NaAl(TeO₃)F₂ [P2₁/c] by HSE06 => calculated electronic band gap 5.05 eV